Simulation summary

Within r2SCAN+rVV10 shifted to the HSE06 gap, BiHgO2Cl in P21/m is found to have an energy at which direct absorption first reaches 1 per micrometre of 3.36 eV, a calculated E_onset − Eg of 0.24 eV, an energy at which direct absorption first reaches 10 per micrometre of 3.59 eV, an α_dir(589 nm) of 0.00 per μm and an ideal PCE at 0.5 μm absorber thickness (direct transitions only) of 1.8 %. Within DFT (r2SCAN), Ir-193 Moessbauer spectrometry of SnZnIrNi in F-43m is found to have a chemical isomer shift of Ir relative to iridium metal of -0.45 mm/s and an electric quadrupole splitting at the iridium nucleus of 0.00 mm/s. Within r2SCAN+rVV10, AsSeS in C2/m is found to have a single-crystal elastic constant C11 of 55.4 GPa, a single-crystal elastic constant C12 of 3.2 GPa, a single-crystal elastic constant C13 of -4.9 GPa, a single-crystal elastic constant C22 of 82.6 GPa, a single-crystal elastic constant C23 of 35.9 GPa and a single-crystal elastic constant C33 of 79.5 GPa. FeBiO3 in Pm was studied in r2SCAN+U, where its avg. Bader vol. (Bi) equals 19.1 Å^3, its avg. Bader vol. (Fe) equals 8.6 Å^3 and its avg. Bader vol. (O) equals 13.4 Å^3.